With HSE06+D3(BJ), we obtain for Ru2Ag3AuO10 in Pmm2 (remark: doubtful: a missing or small moment may come from starting with too little spin, or none) a max. atomic spin moment ms of 0.000 μB. Calculations on ScNi2Cu4 in No. 139 with PBEsol yield a N(E) within ~0.4 eV of EF of 0.679 states/eV per atom.